Compound, Space group, Case, Theory, Remark, Result
WS2, -, "sheet, two layers, turned 180°, S over W", hybrid DFT (HSE06), -, ionisation energy 5.69 eV
Co4NiCu3, No. 3, -, DFT (r2SCAN), -, net magnetization 1.02 μB per atom
ordered Sn0.25Si0.75, No. 156, -, MACE-MPA-0 (machine-learned potential), -, cell volume per atom 24.0 Å3/atom
ordered Cd0.25Zn0.75Se0.25S0.25Te0.5, No. 156, 1/1 superlattice, DFT (LDA), doubtful, G_VRH 19.10 GPa; E_VRH 51.68 GPa; elastic stiffness coefficient c11 79.55 GPa; elastic stiffness coefficient c12 51.33 GPa; elastic stiffness coefficient c13 37.39 GPa; elastic stiffness coefficient c33 117.9 GPa
Bi2Se2Te, -, "atomically thin sheet, bilayer, 180° twist, Se on top of Te", DFT (LDA), -, electron affinity χ 5.05 eV
TiSe2, -, "atomically thin sheet, bilayer, parallel stacking, Se over Ti", rev-vdW-DF2, -, vacuum work function 5.52 eV
Sc2GaAlO6, R3, -, WC, -, effective mass of electrons 0.66 m0
ordered MoSTe0.5Se0.5, No. 160, 1/1 superlattice, PET-OMat-S+D3(BJ) (machine-learned potential), -, G_VRH 36.29 GPa; E_VRH 90.03 GPa; elastic stiffness coefficient c11 180.4 GPa; elastic stiffness coefficient c12 56.03 GPa; elastic stiffness coefficient c13 20.83 GPa; elastic stiffness coefficient c33 57.31 GPa